When B1 C3 Ru2 (Fmm2) is calculated with DFT-PBEsol, the mean distance from C to its 3 nearest neighbours is 1.517 Å.

When B1 C3 Hf2 (Imm2) is calculated with DFT-r2SCAN, the mean distance from C to its 3 nearest neighbours is 1.796 Å.